First-principles data

Cs2AgNbS4(010) (Fddd), 14.1 Å film / HISS+SOC / ionization energy: 5.55 eV
W2Mo3S9Se (Cm), sheet, 2 layers / r²SCAN (remark: doubtful) / ionization energy: 5.38 eV